First-principles data

Formula; Case; Theory; Remark; Initial-state Bader charge of Ru (no core hole) [e]; net Bader charge of the core-ionized ruthenium atom, core-hole charge included [e]
Ru(0001), with a quarter layer of O in hcp hollows (2×2); "surface Ru atom (bonded to 9 Ru, and to Si of the adsorbate; 1.2 Å below the adsorbate-free surface's top heavy atom) beside intact adsorbed SiF2, coverage 0.99 per nm²"; r2SCAN on r2SCAN+rVV10 geometries; a bond of the surface opens; -0.32; -0.61